Computed values

A Be_{Ga}-v_{As} pair in CuAu-type InGaAs2 (In and Ga in alternate (001) planes (the real alloy is mostly random), charge 0, Cs symmetry, local vibrational mode: the highest of 3, mainly a stretch of As-Be) was studied in RPBE at r2SCAN's lattice, where its harmonic vibrational frequency (64-site supercell, single k-point) equals 558 cm^-1.
Within rev-vdW-DF2, the reaction MoO2(acac)2* → MoO2(CH3C(O)CC(CH3)O)(acac)* + H* on Mo(110) precovered with 24.0 B per nm² (1.75 nm² cell, acac: acetylacetonate) (remark: this method missed its lab check on clean surfaces' barriers; the barrier may be too high, as the path starts above the reactants' lowest state; the search may have missed a lower arrangement of the layer; it binds differently on the clean surface) is found to have a coverage-induced shift of the transition-state energy from its clean-surface value, both relative to the gas phase of 4.23 eV.
gaseous Co(EtCp)(OH) (name: (ethylcyclopentadienyl)(hydroxo)cobalt) was studied in binary-encounter-Bethe (BEB) theory on G0W0 levels//ωB97X-D3(BJ) (remark: not checked against measurements), where its total cross section for ionization by electron impact at 70 eV equals 22.4 Å², its total cross section for ionization by electron impact at 100 eV equals 22.4 Å², its total cross section for ionization by electron impact at 200 eV equals 18.7 Å², its total cross section for ionization by electron impact at 500 eV equals 11.5 Å² and its total cross section for ionization by electron impact at 1000 eV equals 7.12 Å².
A surface Al atom (bonded to 3 N, and to As of the adsorbate; level with the adsorbate-free surface's top heavy atom; one of 2 alike) beside reacted AsH3 (split into AsH2 (on Al) and H (on N)) on bare (10-10) face of AlN (areal coverage of 1.08 per square nanometer) was studied in r2SCAN+rVV10 (remark: other products may be lower), where its distance from Al to its nearest bonded N neighbour equals 1.80 Å, its longest Al-N bond distance equals 1.91 Å and its length of the Al-As bond to the adsorbed species equals 2.59 Å.
A C_{O} center in A-La2O3 (total spin moment of 0 μB in the +4 charge state and 1 μB in the +3 charge state, with a metastable structure in the +4 charge state) was studied in r2SCAN (remark: one charge is never the lowest (negative U); such values missed their lab check), where its emission linewidth at 0 K for electron capture by the +4 charge state equals 0.47 eV.
Within DD-r2SCAN, a Nb_{Zr}-H_{i} pair in monoclinic ZrO2 (P2_1/c, no. 14) (minimum-energy configuration at every charge state) (remark: not checked against measurements) is found to have a relaxation volume ΔV_rel of the 0 charge state of -3.0 Å³, a dE_f/dε for biaxial strain in the (001) plane, tension positive, q = 0 of -11 meV/% and a slope of defect formation energy vs. axial tensile strain, uniaxial stress in the [100] direction, q = 0 of 12 meV/%.
Within PBEsol ΔSCF on r2SCAN+rVV10 geometries, a Mg atom (in C5H5Mg; bonded to 5 C, and to Si of the surface) of the adsorbed product of the step Si-H* + MgCp2 → Si-Mg(C5H5)* + CpH on (100)-oriented Si0.5Ge0.5 in the 2×1 dimer reconstruction with one chemisorbed H at every dimer atom (areal coverage of 0.82 per square nanometer) (remark: not checked against measurements; one random arrangement of the alloy; the product may have lower forms) is found to have a core-level shift ΔEB of Mg 2p3/2 referenced to Mg bonded to 10 C in isolated Cp2Mg molecules of -1.37 eV.
The band of the N-C stretch of CH3 bonded to N (mixed with the torsion of OH bonded to Si; C-C stretch of CH3 bonded to C; the lower in wavenumber of 2 such; one mode per cell) at the reacting site after the step O-H* + Hf(NEtMe)4 → O-Hf(NEtMe)3* + HNEtMe on α-cristobalite SiO2(101) with 4.9 single silanols per nm² (1.6 nm² cell) was studied in r2SCAN+rVV10 (remark: the product may have lower forms), where its average length of the bonds undergoing the stretching vibration equals 1.462 Å, its bond-projected interatomic force constant in Cartesian coordinates equals 19.1 eV/Å² and its share of the assigned vibration in the band equals 23 %.
Within r2SCAN, an O atom (bonded to 2 In and 2 Zn; 2.29 Å from the defect) at an O vacancy (charge +2; the missing O was bonded to 4 Zn; nearest metals Zn at 2.3 Å, Zn at 2.4 Å, Zn at 2.4 Å, Zn at 3.3 Å and Zn at 3.4 Å) in amorphous InGaZnO4 (a-InGaZnO4) (remark: such values missed their lab check; a learned potential made the glass) is found to have a ¹⁷O quadrupole coupling constant (C_Q) of -3.36 MHz and an asymmetry parameter η of the electric field gradient tensor of 0.61.
The band of the rock of GeH3 bonded to Ge (4 modes per cell) at the reacting site after the step Ge2H6(g) → GeH3* + GeH3* (at two bonded surface atoms (bare Ge and bare Ge)) on otherwise H-covered Si(110) (1.3 nm² cell) was studied in r2SCAN+rVV10 (remark: not checked against measurements; the product may have lower forms), where its out-of-plane IR intensity per cell equals 2.3 km/mol.
Within ωB97X-D3(BJ), gaseous Cu(SiH3)(cod) (cod: 1,5-cyclooctadiene) is found to have an electric dipole moment of 8.07 D.
Within transition-state theory with Eckart tunneling on CCSD(T)//ωB97X-D3(BJ), gas-phase ligand exchange between MoOCl4 and GeH4 to form MoH(O)Cl3 and GeH3Cl (remark: not checked against measurements; its basis overbinds saddles with such heavy atoms, so the barrier is probably too low) is found to have a log10 of the bimolecular rate constant in cm³/(molecule·s) at 100 °C (high-pressure limit) of -25.4, a log10 of the bimolecular rate constant in cm³/(molecule·s) at 200 °C (high-pressure limit) of -22.8, a log10 of the bimolecular rate constant in cm³/(molecule·s) at 300 °C (high-pressure limit) of -21.1 and a log10 of the bimolecular rate constant in cm³/(molecule·s) at 400 °C (high-pressure limit) of -19.9.
Within r2SCAN+rVV10, a C atom (bonded to 3 H and C; 2.3 Å above the adsorbate-free surface's top heavy atom) of intact adsorbed SiH2(NEt2)2 on beta-Si3N4 (0001) (clean surface) (areal coverage of 0.67 per square nanometer) (remark: the surface is metastable, as it has a lower form; partly dissociated, with a bond stretched by over 18%; at best metastable, as a reacted form is lower) is found to have a bonded C–H distance of 1.09 Å and a C-C bond distance of 1.52 Å.
Within PBEsol on r2SCAN geometries, an extra Al atom in amorphous W2N (relaxed from the largest voids, mean over sites) (remark: the same calculation in r2SCAN missed its lab check; a learned potential made the glass; other atoms move most in some hops; the glass settled further at some sites; an estimate, as the glass settled further at some sites; single hops understate the barrier to diffusion) is found to have a solution energy at the transition state of the lowest-barrier hop (bulk Al reference) of 1.52 eV.
Within r2SCAN+rVV10 on rev-vdW-DF2 geometries, an ordered monolayer of the amine C8H19N (R-NH2 → RNH2*, R = octyl) on clean β-Mo2N(001) slab (packing density 3.69 molecules/nm², 2 per supercell) (remark: not checked against measurements; r2SCAN+rVV10's magnetism here may be an artefact) is found to have a work function Φ of the uncoated substrate of 3.80 eV.
Within r2SCAN + T-matrix and Boltzmann transport, a Bi_{Mg} center in MgO (defects of charge +3 at 1 × 10²⁰ cm⁻³, no scattering by free electrons or holes) (remark: this method missed its lab check on dopants that give free carriers; the defect's scattering is probably a little low) is found to have a reduction in lattice thermal conductivity at room temperature of 40 % and a thermal resistivity increment ΔW (300 K) of 12 m K/kW.
A Zn atom (bonded to 5 O; 3.14 Å from the defect) at an O vacancy holding one H (charge +1; as H on metal; the missing O was bonded to 4 Zn; nearest metals Zn at 1.9 Å, Zn at 2.0 Å, Zn at 2.0 Å, Zn at 2.4 Å and Zn at 3.1 Å) in amorphous Ga-Zn-O with Ga:Zn = 1:5 was studied in r2SCAN (remark: such values missed their lab check; a learned potential made the glass), where its nuclear quadrupole coupling constant C_Q of ⁶⁷Zn equals -17.5 MHz and its asymmetry parameter η of the electric field gradient tensor equals 0.08.
Within r2SCAN, Cu substituting for In at the In core of a 30° Shockley partial in InP (F-43m, no. 216) (Burgers vector 1/6⟨112⟩, line along ⟨110⟩, glide plane (111), core structure: glide set, with its core atoms paired along the line, one defect per 16.7 Å of line) (remark: this method missed its lab check in Si) is found to have a defect–dislocation binding energy at EF = EV + 0.56 eV, positive for attraction of 1.49 eV and a defect–dislocation binding energy at EF = EV + 1.01 eV, positive for attraction of 0.59 eV.
dissociation of adsorbed SiH3N(CH3)2 into adsorbed N(CH3)2 and SiH3 on the Si-terminated (111) surface of C54 TiSi2 carrying 4.4 CH3CH(CH3)O per nm² (slab area 1.36 × 10⁻¹⁴ cm² per cell) was studied in harmonic transition-state theory on RPBE//rev-vdW-DF2 (remark: the surface itself rearranges; the layer rearranges into a lower form than its reference; an adsorbed state may be short-lived; it may split as it lands; the layer has a lower arrangement that the search missed; counts from the reactant's rearranged layer; the top may be too high, as its layer is in a higher form than the reactant's; the search may have missed a lower arrangement of the layer; may be too fast, as any rise to the separated fragments isn't counted; the reactant is unbound in this method, so this means little), where its lg(k_fwd/s⁻¹) at 200 °C equals -34.3, its lg(k_fwd/s⁻¹) at 300 °C equals -26.6 and its lg(k_fwd/s⁻¹) at 400 °C equals -21.3.
a Ge dangling bond (O_3≡Ge•) near the nitrided GeO2/Ge(001) interface (5.1 Å into the amorphous GeO2 from interface 1, total charge 0, reaction: Ge• + HCl → Ge-Cl + H) was studied in LC-ωPBE (remark: one path at one site in one model; not checked against measurements), where its total-energy change from separated reactants to separated products equals 0.67 eV.
adsorbed Ni(CH3N(CH2)CH2CH2N(CH3)CH3) fragment on the Al-terminated (10-11) facet of Ni2Al3 was studied in rev-vdW-DF2 (remark: this method missed its lab check), where its formation energy relative to Ni(s), CH4(g), NH3(g) and H2(g) equals 3.95 eV.
Within r2SCAN on HSE06 geometries, a Ca_{Al}-H_{i} pair in sapphire (Al2O3) (charge +1, spin 1/2, about C1 symmetry, nucleus: Al with 6 O at 1.79 to 2.24 Å, 2.24 Å from the atom with the most spin) is found to have a ²⁷Al nuclear quadrupole coupling constant (NQCC) of -7.58 MHz and a net unpaired spin inside the atomic Voronoi polyhedron of -0.005 electrons.
An In atom (neighbours O at 2.09, 2.13, 2.14 and 2.19 Å; H at 1.95 Å; nearest metal In at 3.15 Å; 1.95 Å from the defect) at an O vacancy holding two H (charge +2; as one H on metal and a hydroxyl; the missing O was bonded to 3 In and 1 Zn; nearest metals In at 2.1 Å, In at 2.3 Å, Zn at 2.3 Å, In at 2.6 Å and Ga at 3.3 Å) in amorphous mixed oxide of indium, gallium and zinc in the atomic proportions 4:1:1 was studied in r2SCAN (remark: not checked against measurements; a learned potential made the glass; without the cell's charged background, about 0.2 eV higher per unit of positive charge; with the core hole its sign may differ), where its initial-state ΔBE(In 1s) vs. the In mean in the defect-free film equals 0.52 eV and its initial-state In 1s core-level binding energy shift relative to the same atom in the defect-free structure equals 0.26 eV.
CH3* → CH2* + H*, Al/Cu-terminated θ-CuAl2(101) was studied in r2SCAN+rVV10//rev-vdW-DF2 (remark: the same calculation in rev-vdW-DF2 missed its lab check), where its barrier height from the adsorbed reactant to the transition state equals 1.33 eV.